ScSe5 in Cmcm; r2SCAN+D4; formation enthalpy -0.70 eV per atom
Ca2In2S5 in P-3m1; r2SCAN+rVV10; atomic volume 24.9 Å3/atom
Sr2HfS4 in Pbam; r2SCAN meta-GGA; formation enthalpy -2.19 eV per atom
NbV2S in I-42m, double counting: fixed, bands: r2scan, kelvin: 600; r2SCAN+DMFT at 600 K with a fixed double counting, paramagnetic, with an assumed rate for phonons (remark: with mostly assumed scattering); DMFT resistivity at 600 K 122 μΩ cm; DMFT Seebeck coefficient at 600 K -6.8 μV K⁻¹
FeIr2 in Cmmm; DFT (PBEsol); max. current spin polarization P_max over all directions (e–ph scattering only) 0.00 %; magnitude of the average transport spin polarization (electron–phonon scattering only) 0.00 %; minimum eigenvalue of the electron-phonon resistivity tensor ρe-ph at room temperature 39.86 μΩ cm
Sc5Ge4 in Pnma, (010) surface plane; r2SCAN meta-GGA; work function φ 4.88 eV
Th6PdC4 in Cmcm; r2SCAN meta-GGA; bulk modulus B0 106 GPa
BiRhTe in P213, (110) surface; r2SCAN meta-GGA; specific surface energy 1.00 J m⁻²
Zr3Ge in P42/n; r2SCAN meta-GGA; G 57 GPa; Young's modulus of elasticity 147 GPa
Y4IrCd in F-43m; r2SCAN meta-GGA; root mean square Fermi velocity 1.81 10⁵ m/s; Drude plasma frequency for E ∥ a 1.66 eV; ωp (E ∥ b) 1.66 eV; plasma energy along the c direction 1.66 eV
rutile GeO2; ensemble Monte Carlo (on r2SCAN's valleys corrected by HSE06); drop in electron drift velocity from its peak to its value at twice the peak field 30 %; maximum electron drift velocity 2.83 10⁷ cm/s; field strength at which the electron drift velocity rises to 90% of its maximum 350 kV/cm; μe along the field (Monte Carlo) 480 cm² V⁻¹ s⁻¹; field Ep at the maximum of the electron velocity-field characteristic 510 kV/cm; average energy per electron in an electric field of 300 kV/cm 0.145 eV
PuB2C in R-3m; r2SCAN, at 300 K with vibrations; equilibrium volume at room temperature (r2SCAN + phonons) 11.60 Å3/atom
Sb2S3 in Pnma; r2SCAN with spin-orbit coupling; r²SCAN spin-splitting energy ΔE at the VBM 0.000 meV; linear spin-splitting coefficient at the valence band maximum (r2SCAN) 0.00 eV Å; proportion of Rashba-type spin texture at the VB edge calculated with r²SCAN 0.00 %; CB-edge spin splitting Δc from r2SCAN 0.000 meV; linear-in-k spin-splitting parameter of the conduction band edge from r²SCAN 0.00 eV Å
K2SO3 in P-3m1; AMSET without the carriers' screening of phonons (r2SCAN's bands fitted to HSE06's, with spin-orbit coupling); AMSET-calculated electron mobility μe at 600 K 0.0 cm² V⁻¹ s⁻¹; peak n-type thermoelectric power factor S²σ at 600 K from AMSET 1.0 μW/(cm K²); n-type Seebeck coefficient S (10¹⁹ cm⁻³, 600 K, AMSET) -545 μV K⁻¹; peak n-type ZT at 600 K with an assumed lattice thermal conductivity 0.06; AMSET electron mobility along the second-best axis at 600 K 0.0 cm² V⁻¹ s⁻¹; intrinsic electron–polar-phonon scattering rate at 600 K 1831.5 per ps
Mo5Cr11 in Pm, (11-1) surface plane; r2SCAN+rVV10; specific surface energy 3.25 J m⁻²
Mg3Te2S in Cc; r2SCAN+rVV10; formation enthalpy -1.21 eV per atom
CoOs3 in Pmmm; r2SCAN meta-GGA; atomic volume 13.7 Å3/atom
LaOBr in P4/nmm; r2SCAN meta-GGA; bulk modulus B0 42 GPa
CaIn2P2 in P6_3/mmc; HSE06 hybrid DFT; calculated band-gap energy 1.16 eV
Mg2CdZnS4 in Pmn2_1, (100) surface plane; r2SCAN+rVV10; specific surface energy 0.67 J m⁻²
CeMo2O8 in P-3m1; r2SCAN+D4; G 19 GPa; Young's modulus of elasticity 48 GPa
CaSn(BO3)2 in R-3, temperature: 300; Boltzmann equation in PET-MAD, on a structure that the potential relaxed and DFT didn't; coherence fraction κC/κL at room temperature (MLIP, BTE) 2.68 %; fraction of the scattering of heat-carrying phonons arising from four-phonon (4ph) processes at room temperature in a Boltzmann transport calculation with a machine learning interatomic potential (MLIP) 4.4 %; phonon mean free path at 50% cumulative lattice thermal conductivity at room temperature (BTE, machine-learning potential) 52.4 nm; MLIP lattice thermal conductivity in the a direction at room temperature from the phonon BTE 12.63 W/(m·K); MLIP-based phonon thermal conductivity in the b direction at room temperature from Boltzmann transport theory 12.63 W/(m·K); lattice thermal conductivity along the c axis at room temperature (BTE, MLIP) 7.89 W/(m·K)
BaSr4O5 in C2/m; r2SCAN+rVV10; G 54 GPa; Young's modulus of elasticity 136 GPa
Cu2Nb4O11 in Cc; r2SCAN meta-GGA; G 33 GPa; Young's modulus of elasticity 92 GPa